First-principles data

compound; space group; system; functional; remark; CBM effective mass [m_e]
Cl₄MgTl₂; C2/m; -; SCAN; -; 0.98
Ga₂S₂SeTeZn; P1; -; DFT (PBEsol); -; 0.16
ordered Ba₀.₅Sr₀.₅Tl₂O₂; P2/m; -; rev-vdW-DF2; -; 0.27
ordered Sr₂AsCl₀.₅Br₀.₅; P2/m; -; v2-sregTM; doubtful; 0.31
AtBrMg; C2/m; -; HSE06+D3; -; 0.22
GaO₃Y; R3̄c; -; WC; -; 0.51
Ag₂BiHg₆O₁₂Sb; R3̄; -; WC; doubtful: the gap is so narrow that the bands may be inverted; 0.68
yttrium orthotantalate; Pmn2₁; -; vdW-DF3-opt2; doubtful; 2.81
BiCa₂O₇Sb; Imma; -; DFT (PBEsol); -; 0.29
GeOSr₃; Imma; -; r2SCAN meta-GGA; -; 0.14
ClHgTe; P1̄; atomically thin sheet, 1 layer; mBEEF; -; 0.33
Al2Te2ClI; P1; -; r2SCAN+D3(BJ); -; 0.35
H₂LiN; C2/c; -; MVS; -; 0.56
AsCsZn; C2/m; -; HSE06 hybrid DFT; -; 0.22
chromium disulfide; R3m; atomically thin sheet, 1 layer; LAK; -; 0.86
AgCl₂I₂LiTl₂; Pmm2; -; r2SCAN meta-GGA; -; 1.20